Computed values

reaction NH3* → NH2* + H* on Ru(0001) precovered with 2.9 tmm per nm², 1.02 nm² cell, tmm: trimethylenemethane by r2SCAN+rVV10//rev-vdW-DF2 (remark: the same calculation in rev-vdW-DF2 missed its lab check on clean surfaces' barriers) -> activation barrier relative to the adsorbed reactant 1.12 eV, activation energy of the reverse reaction from the separately adsorbed products 1.53 eV, TS energy vs. gas-phase reactant 0.67 eV, ΔETS relative to the clean surface (gas-phase reference for both) 0.74 eV